Simulation summary

[r2SCAN shifted to the HSE06 gap] Ag6SeS2 (space group C2/m): refractive index extrapolated to infinite wavelength = 2.93, ε∞ = 8.58, n at 589 nm = 3.38, birefringence Δn at long wavelengths = 0.212, birefringence (λ = 589 nm) = 0.934, photon energy at which the direct absorption coefficient reaches 1 μm⁻¹ = 1.09 eV